Simulation summary

DFT (PBEsol) predicts that ZrNb [No. 11] has a mean distance from the Zr site to its 14 nearest neighbours of 3.158 Å.